We ran transition-state theory on ωB97M-V//r2SCAN+rVV10 on hydridodimethylaluminium adsorbed on a full inhibitor layer of (dimethylamino)trimethylsilane (bound by SiMe3(NMe2) + H* → SiC3H9* + C2H7N; 2.8 per nm²), less one molecule per cell, on amorphous SiO2 surface with an OH density of 4.1 nm⁻² (A = 1.45 nm² per cell) (remark: not checked against measurements; one patch of a glass that a learned potential made; the slab has a lower form; with estimated vibrations) and found that its Arrhenius activation energy of molecular desorption (250 °C) is 0.93 eV, its log10 of the rate constant of molecular desorption in s⁻¹ (150 °C) is 7.8, its log10 of the rate constant of molecular desorption in s⁻¹ (250 °C) is 10.0 and its log10 of the rate constant of molecular desorption in s⁻¹ (350 °C) is 11.4.

When the reaction O-H* + HfCl4 → O-HfCl3* + HCl at a full inhibitor layer of CF3C2H4SH (bound by CF3C2H4SH + OH* → C3H4SF3* + H2O; 3.3 per nm²), less one molecule per cell, on amorphous HfO2 surface with an OH density of 6.7 nm⁻² (A = 1.19 nm² per cell) is calculated with rev-vdW-DF2//r2SCAN+rVV10 (remark: not checked against measurements; one patch of a glass that a learned potential made), the transition-state energy (relative to the separated reactants) is -0.48 eV, the activation barrier (from the adsorbed state) is 0.80 eV, the shift of the transition-state energy by the inhibitor (inhibited less uninhibited surface, each at its best site) is 0.83 eV, the reaction energy (from the separated reactants to the adsorbed products) is -0.62 eV and the reaction energy (from the separated reactants to the separated products) is -0.41 eV.

We ran transition-state theory on optB88-vdW//r2SCAN+rVV10 on the reaction [C4H9Si]H* + Hf(NMe2)4 → [C4H9Si]Hf(NMe2)3* + HNMe2 (Hf(NMe2)4 = tetrakis(dimethylamido)hafnium) at a full inhibitor layer of butylsilane (bound by SiH3(nBu) → SiC4H10* + H2; 6.3 per nm²) on Ru(0001) (clean surface) (10 Pa gas pressure, 1.57 nm² cell) (remark: not checked against measurements; from a constrained structure, not a true saddle; the final products' energy is unknown; the reference layer relaxed to a lower form; with estimated vibrations) and found that its log10 of the net rate per site in s⁻¹, ignoring competing reactions (150 °C) is -132.3, its log10 of the net rate per site in s⁻¹, ignoring competing reactions (250 °C) is -108.3 and its log10 of the net rate per site in s⁻¹, ignoring competing reactions (350 °C) is -92.0.

When the reaction ZrCp(NMe2)3 → C11H22N3Zr* + H* (by C-H scission; ZrCp(NMe2)3 = (cyclopentadienyl)tris(dimethylamido)zirconium) at a full inhibitor layer of (dimethylamino)trimethylsilane (bound by SiMe3(NMe2) → SiC5H14N* + ½ H2; 2.0 per nm²) on W(110) (clean surface) (A = 1.48 nm² per cell) is calculated with r2SCAN+rVV10 (remark: not checked against measurements; a product has no bond to the surface, and might desorb), the reaction energy (from the separated reactants to the adsorbed products) is 0.12 eV.

When the reaction Ru(chd)(CO)3 → Ru(CO)3* + chd* (Ru(chd)(CO)3 = tricarbonyl(1,3-cyclohexadiene)ruthenium) at a full inhibitor layer of butanethiol (bound by BuSH → C4H9S* + ½ H2; 6.1 per nm²) on bare Cu(111) (1.48 nm² cell) is calculated with optB88-vdW//r2SCAN+rVV10 (remark: not checked against measurements; a surface atom is drawn up, over an unknown barrier; its electronic state is in doubt; the top may be a constrained point on the way into the layer), the transition-state energy (relative to the separated reactants) is 2.90 eV and the shift of the transition-state energy by the inhibitor (inhibited less uninhibited surface, each at its best site) is 3.52 eV.

We ran transition-state theory on optB88-vdW//r2SCAN+rVV10 on MoCl5 adsorbed on a full inhibitor layer of diethyl sulfide (bound by Et2S → C2H5S* + C2H5*; 2.2 per nm²), less one molecule per cell, on pristine TiN(100) (10 Pa gas pressure, 1.78 nm² cell) (remark: not checked against measurements; its electronic state is in doubt; with estimated vibrations) and found that its log10 of the equilibrium fractional coverage by the intact molecule, ignoring reactions (400 °C) is 0.0.